Simulation summary

PBEsol on rescaled r²SCAN geometries gives interstitial S in Ni3Si [Pm-3m] (under 1 bar of S2, if no compound forms) (remark: not checked against measurements; the small cell strains the interstitial, raising its energy) a base-10 logarithm of the solid solubility of sulfur at 100 °C in atoms per matrix atom of -47.2, a base-10 logarithm of the solid solubility of sulfur at 400 °C in atoms per matrix atom of -28.2 and a base-10 logarithm of the solid solubility of sulfur at 800 °C in atoms per matrix atom of -19.3.
r²SCAN+rVV10 predicts that wurtzite ZnO with Cd on 25% of the cation sites ((0001) film at 0% biaxial strain, one quasi-random Zn36Cd12O48 cell, single domain) has an electronic (clamped-ion) part of the piezoelectric coefficient e33 of -0.66 C/m2, an e33^int of 2.12 C/m2 and a clamped-ion C33 of 281 GPa.